compound & space group & case & functional & remark & computed lowest direct band-gap energy E$_{dir}$ [eV] & measured \\
\hline
β-Sn3N4 & P63/m & (0001) surface, 8.6 Å film & PBE+D3(BJ) & doubtful: the gap is so narrow that the bands may be crossed or inverted & 0.083 & bulk Sn3N4 (γ, spinel, Fd-3m): band gap 1.55 eV \\